Computed values

At the ωB97M-V//r2SCAN+rVV10 level, the etch step (*O)2SiF2 + HF(g) + HF(g) → (*O)SiF3 + *OH + HF(g) (HF breaking the Si-O back bond, with a second HF as the proton's relay; once the site has reacted with 1 HF) on a-SiO$_2$ surface, OH coverage 4.1 nm⁻² (at a site where one Si atom starts bonded to F at 1.57, F at 1.58, O at 1.59, O at 1.61 Å, 1.45 nm² cell) (remark: not checked against measurements; one patch of a glass that a learned potential made; one site of one small amorphous model; the surface is metastable, as it has a lower form) shows a co-adsorption energy of both molecules before reaction (negative if bound) of -1.18 eV, a reaction energy (from the separated reactants to the separated products) of -0.62 eV, a reaction energy (from the separated reactants to the adsorbed products, before desorption) of -1.11 eV and a desorption energy of the gaseous product of 0.49 eV. According to ωB97M-V//r2SCAN+rVV10, the etch step (*Ge)(*Si)(*SiH)SiF + HF(g) + H2O(g) → (*Ge)(*SiH)SiF2 + *SiH + H2O(g) (HF breaking the Si-Si back bond, with H2O as the proton's relay; Ge in place of one of the site's Si neighbours) on H-terminated Si(100)-(2×1), one H per dimer atom (1.18 nm² cell) (remark: not checked against measurements) has a co-adsorption energy of both molecules before reaction (negative if bound) of -0.84 eV, a reaction energy (from the separated reactants to the separated products) of -0.92 eV, a reaction energy (from the separated reactants to the adsorbed products, before desorption) of -1.29 eV and a desorption energy of the gaseous product of 0.37 eV.